DFT results

| formula | space group | system | theory | result |
|---|---|---|---|---|
| 4H-SiC | P63mc | +3% shear strain between [0001] and [1-100] | PET-OMat-S (machine-learned potential) | energy relative to the unstrained cell 4.585 meV/atom; shear stress 4.690 GPa |
| β-cristobalite SiO2 | I-42d | [110] axis strained uniaxially by +1% | optB88-vdW | energy relative to the unstrained cell 0.177 meV/atom; uniaxial stress, positive in tension 0.365 GPa |